Calculated properties

Task: estimate the r2SCAN result for ScIn (P4/mmm).
Answer: minimum site-exchange energy of two unlike atoms 1.98 eV

Task: estimate the r2SCAN+rVV10 result for the (001) tetragonal LiZn₂GaS₄ surface (I4̄2m, tetragonal).
Answer: surface energy σ 0.88 J/m2

Task: estimate the RPBE result for the (100) cubic Fe₃Sn₇ surface (Im3̄m, cubic) (remark: relaxed again into space group I4/mmm).
Answer: DFT-RPBE adsorption energy E_ads of O 0.71 eV, CO adsorption energy (RPBE) -1.68 eV and ΔE_O* − ΔE_CO* from RPBE 2.39 eV

Q: What does G0W0@r2SCAN (with r2SCAN's spin-orbit coupling added) give for monoclinic Pb₂WO₅ (C2/m, monoclinic)?
A: The computed lowest direct energy gap at the G0W0 level including spin–orbit interaction is 4.76 eV and the smallest vertical gap minus band gap by single-shot GW including spin-orbit effects is 0.32 eV.